First-principles data

According to LDA, the (10-11) surface of RaCa2As2 [P-3m1] (11.2 Å film) has a calculated Eg of 1.2 eV.

At the r²SCAN level, In substituting for Sn (site 1 of 2) in CrPd12Sn3 [P4/mmm] (1 in 6) shows a lattice constant a of 3.989 Å, a unit-cell edge length c of 15.79 Å, a mean dopant–neighbour distance over the 12 closest atoms of 2.832 Å and a volumetric strain based on volume per atom of -0.085 %.